compound; symmetry; system; method; remark; result; expt.
monoclinic Ge4Si; C2/m; (100) facet, film thickness: 5.8 Å, termination: H; PBE; -; "slab thickness between the outermost non-H nuclei 4.622 Å; minimum pair distance r_min (H atoms omitted) 2.420 Å"; -
rhombohedral Li2NbO6Ta; R3; sodium substitutional on lithium (Na_{Li}) (site 1 of 2), 1-in-8 replacement; PBEsol; doubtful: it includes the strain energy of another functional's geometry; substitutional energy 0.73 eV; -
orthorhombic Ni2Pd3PtSi3; Amm2; -; PBE; doubtful: it includes the strain energy of another functional's geometry; mixing energy relative to PtPdSi and NiPdSi in the Amm2 structure 23.05 meV per atom; -
Si3Ge5; P-43m; -; PBE; doubtful; enthalpy of mixing ΔH_mix with respect to pure Fd-3m germanium and Fd-3m silicon 21.06 meV per atom; -
tetragonal HfN2Zr; I41/amd; neutral zirconium-site vacancy (V_{Zr}), supercell size: 32 atoms; PBEsol; -; "mean radial displacement of the defect's first coordination shell (positive outward) 0.051 Å; greatest distance moved by any host atom 0.084 Å"; -
Hf5NbCN5; P3m1; Zr substituting for Hf (site 4 of 5), 1 in 15; PBE; -; density of electronic states g(E) within roughly 0.4 eV on either side of the Fermi level 0.301 states/eV per atom; -
IrO2; P42/mnm; neutral O vacancy, 24-atom cell; LDA; -; density of electronic states g(E) within roughly 0.4 eV on either side of the Fermi level 0.467 states/eV per atom; -
Ba2CaF6; P-3m1; -; HSE06@PBE; -; computed direct band gap 8.747 eV; -
hexagonal Si3Ti3V2; P63/mcm; tungsten substitutional on vanadium (W_{V}), 1-in-8 replacement; PBEsol; -; density of electronic states g(E) within roughly 0.4 eV on either side of the Fermi level 0.688 states/eV per atom; -
tetragonal Fe; I4/mmm; substitutional aluminum (Al_{Fe}), 1-in-32 replacement; PBE; doubtful: the average over energy may be far from the value at the Fermi level itself, and can even change the other way; density of electronic states g(E) within roughly 0.4 eV on either side of the Fermi level 1.259 states/eV per atom; -
bcc W; -; substitutional copper (Cu_{W}), 1-in-32 replacement; r2SCAN; -; density of electronic states g(E) within roughly 0.4 eV on either side of the Fermi level 0.428 states/eV per atom; -
PtIn2; Fm-3m; (110) surface, 11.3 Å film; PBEsol; -; E_vac − EF 4.41 eV; -
ilmenite NaBiO3; R-3; (11-20) surface, 11.2 Å film; r²SCAN+rVV10; -; CBM depth below vacuum 5.94 eV; -
rhombohedral N8Sn3Zr3; R-3m; neutral zirconium-site vacancy (V_{Zr}) (6-fold site), supercell size: 28 atoms; PBEsol; -; "computed largest spacing between adjacent energy levels near the Fermi level 1.744 eV; computed energy of the lowest unoccupied state relative to the highest occupied state 0.000 eV"; -
rock-salt LiCl; Fm-3m; neutral Cl vacancy, 32-atom cell; r2SCAN; -; "total magnetic moment per cell 1 Bohr magnetons; largest single-site spin moment (m_max) 0.008 Bohr magnetons"; -
LiCaH3; Pm-3m; -; r2SCAN; -; mean atomic volume 9.4 Å³ per atom; -
monoclinic KOTl; C2/m; -; r²SCAN0; -; computed band gap 2.82 eV; -
monoclinic Ba2Co2HfMg3Zr; Pm; -; PBEsol; -; density of electronic states g(E) within roughly 0.4 eV on either side of the Fermi level 0.860 states/eV per atom; -
MgZn2O3; I-4m2; neutral O vacancy (next to 4 Zn), 30-atom cell; PBEsol; -; "mean radial displacement of the defect's first coordination shell (positive outward) -0.221 Å; greatest distance moved by any host atom 0.221 Å"; -
TaW2ZrS8; Pmm2; -; GFN1-xTB (tight binding); doubtful: it relaxed to a cell whose proportions differ from the given one's by over 8%; computed band gap 0.00 eV; -
monoclinic GeN8Si3Sn2; Pm; -; PBEsol; doubtful; hole effective mass (harmonic mean over directions) 1.696 m_e; -
rock-salt HfN; -; -; PET-OMat-S (machine-learned potential); -; ΔHf -1.81 eV per atom; formation enthalpy = -369.3 kJ/mol, or -1.914 eV/atom (298 K)
monoclinic CrSi4W; C2/m; -; r2SCAN; -; ΔHf -0.26 eV per atom; -
CuInSSe; Pmm2; neutral Se vacancy, 32-atom cell; PBEsol; -; "mean radial displacement of the defect's first coordination shell (positive outward) 0.025 Å; greatest distance moved by any host atom 0.532 Å"; -
rhombohedral N2Zr3; R-3c; (0001) facet, 5.2 Å slab; PBE; -; density of electronic states g(E) within roughly 0.2 eV on either side of the Fermi level 1.074 states/eV per atom; -
cubic AlN4Sc3; P-43m; -; PBEsol; -; static dielectric constant ε0 12.0; -
orthorhombic GeMoSi3W; Amm2; (010) facet, 9.1 Å slab; PBEsol; -; surface formation energy 2.31 J m⁻²; -
tetragonal Al3Rh; P4/mmm; (110) facet, 10.1 Å slab; r2SCAN; doubtful: it includes the strain energy of another functional's geometry; surface formation energy 1.65 J m⁻²; -
rhombohedral MgO6Zn5; R3; chlorine substitutional on oxygen (Cl_{O}) (site 4 of 4), doped with 8.33% chlorine; r2SCAN; -; "a 5.719 Å; unit-cell edge length c 16.00 Å; average nearest-neighbor distance at the 4-coordinate dopant site 2.457 Å; volume change per atom 6.118 %"; -
rhombohedral S3Sb2; R-3m; isolated sheet, 3 monolayers; r²SCAN+D4; -; IP 5.75 eV; -
tetragonal CdMoO6Te; P-421m; isolated sheet, 2 monolayers; HSE06@PBE; -; computed direct band gap 4.661 eV; bulk CdMoO6Te (tetragonal, P-421m): band gap = 3.59 eV
tetragonal CaO4Se; I41/a; hydrogen substitutional on oxygen (H_{O}), 1-in-16 replacement; PBE; doubtful: it includes the strain energy of another functional's geometry; substitutional energy 2.63 eV; -